Calculated properties

Formula; Space group; Case; Theory; Remark; ⁹¹Zr principal hyperfine coupling constant of smallest magnitude [MHz]; A(⁹¹Zr) principal value (middle in magnitude) [MHz]; ⁹¹Zr principal hyperfine coupling constant of largest magnitude [MHz]
HfZrO4; Pc; F on O's site next to N on O's site, polar orthorhombic phase, Hf and Zr in alternate (001) planes, charge -1, spin 1/2, on the O site with 1 Hf and 2 Zr at a mean 2.11 Å and the O site with 2 Hf and 2 Zr at a mean 2.19 Å, about C1 symmetry, nucleus: Zr with 7 O at 2.08 to 2.21 Å, 3.31 Å from the atom with the most spin; HSE06; "hardly checked against measurements for such a metal; much of the isotropic part may be the PAW potential's error; the isotropic part is numerically unsure by about 3 MHz; the orbital term is left out, and may be large; the isotropic part lacks core polarization"; 13.2; 21.5; 25.6
baddeleyite (ZrO2); -; titanium–nitrogen complex (Ti_Zr–N_O), charge +2, spin 1/2, on the O site with 3 Zr at a mean 2.09 Å, about C1 symmetry, nucleus: Zr with 7 O at 2.02 to 2.29 Å, 3.07 Å from the atom with the most spin; HSE06; "hardly checked against measurements for such a metal; the isotropic part is numerically unsure by about 3 MHz; the isotropic part lacks core polarization"; -17.0; -17.4; -26.6